Simulation summary

Task: estimate the r2SCAN+rVV10 result for a surface Ir atom (bonded to 9 Ir, and to C and Co of the adsorbate; 0.1 Å above the adsorbate-free surface's top heavy atom; one of 3 alike) beside intact adsorbed dicobalt hexacarbonyl tert-butylacetylene on bare Ir(111) (coverage 0.63 per nm²) (remark: partly dissociated, with a bond stretched by over 18%; at best metastable, as a reacted form is lower).
Answer: shortest Ir-Ir bond distance 2.69 Å, longest Ir–Ir bond length 2.83 Å, Ir–C(ads) bond length 2.04 Å and Ir–Co(ads) bond length 2.56 Å